Task: estimate the DFT-HSE06 result for YScO2Te in I4mm.
Answer: formation energy from the elements -3.02 eV/atom